WZ aluminium arsenide | WC (remark: doubtful: it includes the strain energy of another functional's geometry) | enthalpy of formation -0.45 eV per atom [measured: AlAs (F-43m): formation enthalpy = -27.8 kcal/mol (298 K)]
Sr₂SnRuO₆ in I4/m | AM05 (remark: doubtful: it includes the strain energy of another functional's geometry) | enthalpy of formation -1.92 eV per atom